We ran PET-OMat-S (machine-learned potential) on Zn2Hg2SSeTe2 in Pmm2 and found that its alloy formation enthalpy from the P-4m2 parent compounds Zn4SSeTe2 and Hg4SSeTe2 is 14.72 meV per atom.